Simulation summary

At the r²SCAN-D4//ωB97X-D3(BJ) level, the electron-induced dipolar dissociation of gaseous SiH(NCO) into SiH⁺ and NCO⁻ (remark: not checked against measurements) shows a thermochemical threshold E$_{th}$(0 K) of 9.46 eV.

According to r²SCAN+rVV10, Lu-doped wurtzite Al$_{0.83}$Sc$_{0.17}$N with Lu on 8.33% of cation sites (cell and ions relaxed to zero stress, one Al$_{36}$Sc$_8$Lu$_4$N$_{48}$ SQS cell, single ferroelectric domain) (remark: not checked against measurements) has a stress-form piezoelectric constant (e33) of 2.17 C m⁻², a stress-form piezoelectric constant (e31) of -0.72 C m⁻², a stress-form piezoelectric constant (e15) of -0.28 C m⁻² and an effective piezoelectric stress coefficient e$_{31}$,f of a clamped film of -1.84 C m⁻².